A (110) film of YAu₂In (about 7 Å thick) was studied in v2-sregTM, where its work function equals 3.9 eV.
Within DFT-PBEsol, a neutral Mo vacancy defect in Ti₂Mo₂C₃ (space group R3̄m) (28-atom cell) is found to have a density of states within about 0.4 eV of the Fermi energy of 0.386 states/eV per atom.